First-principles data

Q: What does r²SCAN+rVV10 give for a C atom (bonded to 3 H and In; C-In 2.22 Å) of intact adsorbed InMe3 on p(2×1)-O/Mo(110) (0.5 ML, threefold hollow) (coverage = 0.89/nm2) (remark: at best metastable, as a reacted form is lower)?
A: The minimum bond distance r_min(C–H) is 1.09 Å, the longest C–H bond length is 1.12 Å and the z coordinate relative to the highest non-hydrogen atom of the slab without adsorbate is 1.9 Å.

Q: What does ωB97M-V//ωB97X-D3(BJ) give for the gas-phase dissociation SiMe2(SiMe3)⁻ → SiMe2⁻ + SiMe3 (remark: not checked against measurements)?
A: The D(0 K) is 3.13 eV.

Q: What does rev-vdW-DF2 give for CH3CO adsorbed on Rh(211)?
A: The d_min(C–Rh), adsorbate C to surface Rh is 1.94 Å, the d_min(O–Rh), adsorbate O to surface Rh is 2.11 Å, the C–H bond length in the adsorbate is 1.10 Å, the adsorbate C–C bond length is 1.50 Å and the C–O bond length in the adsorbate is 1.26 Å.

Task: estimate the G0W0@r²SCAN result for free-standing monolayer SnO.
Answer: computed bandgap 5.50 eV

Q: What does HISS give for oxygen vacancy with 2 incorporated hydrogen atoms near the interface of amorphous SiO2 on amorphous InGaZnO4 (2.2 Å into the a-InGaZnO4 from interface 1) (remark: one site in one model; a metastable level in HSE06; the passivant doesn't stay bonded at the defect; includes a wider rearrangement of the stack; the same calculation in HSE06 missed its lab check)?
A: The (+3/+2) charge transition level above the VBM of amorphous InGaZnO4 is 2.32 eV.

Q: What does LAK on r²SCAN geometries give for a Zn atom (bonded to 5 O; to 4 O without the defect; 3.81 Å from the defect) at an O vacancy (charge +2; the missing O was bonded to 1 In and 3 Zn; nearest metals In at 2.3 Å, Zn at 2.4 Å, Zn at 2.5 Å, Zn at 2.7 Å and Zn at 3.3 Å) in amorphous In-Zn oxide (In:Zn = 1:2) (remark: such values missed their lab check; a learned potential made the glass)?
A: The ⁶⁷Zn NMR quadrupolar coupling parameter C_Q is -10.1 MHz.

Q: What does ωB97M-V//ωB97X-D3(BJ) give for the gas-phase dissociation ZnMe(NCO) → Zn(NCO) + CH3 (remark: not checked against measurements)?
A: The bond dissociation energy (BDE) at 0 K is 3.36 eV.

Q: What does r²SCAN+rVV10 with HSE06 band edges give for C on W's site in 2H-WSe2 (P63/mmc) (remark: a charge may not be stable)?
A: The transition level ε(+/0) measured from the VBM is 0.09 eV and the transition level ε(+/0) measured down from the CBM is 1.41 eV.